DFT results

Calculations on Nb2ZrC3 [No. 139] with r2SCAN yield a calculated band gap of 0.00 eV.
Calculations on PdNiP4 [No. 2] with HSE06 yield a calculated band gap of 0.85 eV.
Calculations on SnCaSe2 [No. 141] with r2SCANh yield a calculated band gap of 1.08 eV.
Calculations on GaZnDy [No. 187] with r2SCAN (remark: 4f levels left out) yield a calculated band gap of 0.00 eV.
With HSE06, we obtain for VLaSrO5 [No. 14] a calculated band gap of 4.54 eV.
Calculations on PtLuH [No. 194] with HSE06 (remark: without spin-orbit coupling) yield a calculated band gap of 0.07 eV.
With HSE06, we obtain for Sc2Zr2GeO12B2 [No. 5] a calculated band gap of 5.15 eV.
Calculations on scheelite-type TcRbO4 with HSE06 yield a calculated band gap of 4.93 eV.
Calculations on Ti4Hg3SrO12 [No. 204] with DD-r2SCANH with spin-orbit coupling yield a calculated band gap of 3.03 eV.
With HSE06, we obtain for LaBO3 [No. 62] a calculated band gap of 6.67 eV.
Calculations on Sc2CuAgTe4 [No. 156] with HSE06 yield a calculated band gap of 0.96 eV.
With r2SCAN+U, we obtain for KNa2CaFe2P3O12 [No. 15] a calculated band gap of 3.18 eV.
Calculations on Al2CaSb2 [No. 166] with HSE06 yield a calculated band gap of 0.33 eV.
With r2SCAN+rVV10, we obtain for Bi2IrHf5 [No. 140] a calculated band gap of 0.00 eV.
With G0W0 with spin-orbit coupling, we obtain for B2SbP [I-42d] a calculated band gap of 1.60 eV.
Calculations on KBaYWO6 [P4/nmm] with r2SCAN yield a calculated band gap of 2.97 eV.